monoclinic Cd2Hg3Mg5S8SeTe [Pm, monoclinic] by GGA-PBEsol → average bond length from Hg to its 4 closest atoms 2.585 Å, average bond length from Mg to its 4 closest atoms 2.516 Å